We ran DFT-PBEsol on Ta2TiSiC4 [P3m1] (+2% (10-10) biaxial strain) and found that its density of states within about 0.2 eV of the Fermi level is 0.482 states/eV per atom, its energy relative to the unstrained cell is 8.805 meV/atom and its mean in-plane stress, positive in tension is 5.548 GPa.
When TaCo2Ni [I-4m2] (+3% [100]/[001] shear strain) is calculated with HISS, the density of states within about 0.2 eV of the Fermi level is 0.305 states/eV per atom, the spin polarisation near the Fermi level is -24.34 % and the largest spin moment on one atom is 2.206 μB.
We ran MS1 on Hf2VS2Se4 [P3m1] (lattice fixed to that of Hf2TaS2Se4) and found that its density of states within about 0.2 eV of the Fermi level is 0.217 states/eV per atom, its spin polarisation near the Fermi level is 70.72 % and its largest spin moment on one atom is 1.470 μB.
When AgOF [C2/m] is calculated with DFT-PBEsol, the density of states within about 0.2 eV of the Fermi level is 0.738 states/eV per atom.
When NbMo3CN3 [P3m1] is calculated with LAK, the density of states within about 0.2 eV of the Fermi level is 0.314 states/eV per atom.
When A15 V3Pd (uniaxial strain ε = +1% along [111]) is calculated with DFT-r2SCAN, the density of states within about 0.2 eV of the Fermi level is 1.502 states/eV per atom, the energy relative to the unstrained cell is 0.782 meV/atom and the uniaxial stress, positive in tension is 1.865 GPa.
When ordered Ba0.5Sr0.5NiZnGe2 [C222] (at a pressure of 8 GPa) is calculated with DFT-r2SCAN, the density of states within about 0.2 eV of the Fermi level is 0.445 states/eV per atom.
When Ti2VSi3 [Amm2] (+1% (010) biaxial strain) is calculated with LDA (VWN), the density of states within about 0.2 eV of the Fermi level is 0.659 states/eV per atom.
When Y5Ga4 [C2/m] (lattice fixed to that of La5Ga4) is calculated with MGGAC, the density of states within about 0.2 eV of the Fermi level is 0.685 states/eV per atom.
When TiPdNi4 [F-43m] (uniaxial strain ε = +1.2% along [001]) is calculated with DFT-PBEsol, the density of states within about 0.2 eV of the Fermi level is 1.069 states/eV per atom, the energy relative to the unstrained cell is 1.220 meV/atom and the uniaxial stress, positive in tension is 2.895 GPa.
We ran rSCAN on AgAl3 [P63/mmc] and found that its density of states within about 0.2 eV of the Fermi level is 0.409 states/eV per atom.
We ran DFT-PBEsol on NbW2 [Fd-3m] (lattice fixed to that of ZrW2) and found that its density of states within about 0.2 eV of the Fermi level is 1.187 states/eV per atom, its shear modulus (Hill average) is 68.79 GPa, its Young's modulus (Hill average) is 185.6 GPa, its elastic constant C11 is 274.4 GPa, its elastic constant C12 is 170.4 GPa and its elastic constant C44 is 82.93 GPa.